First-principles data

crystal; system; method; remark; segregation energy from its most stable form, which pushes one Co off its site into an interstice, in bulk CoSi2 (negative if bound) (most stable site) [eV]
interstitial N at the coincidence interface of Si-terminated CoSi2(111) with N-terminated wurtzite AlN(000-1); one solute per 1.10 nm² of interface, lattice-matched at 9:13 surface cells with a 13.9° twist, mismatch strain of 0.7% and 0.7% taken up by AlN; RPBE; "not checked against measurements; an idealized interface, with no sites tried inside the AlN"; -2.29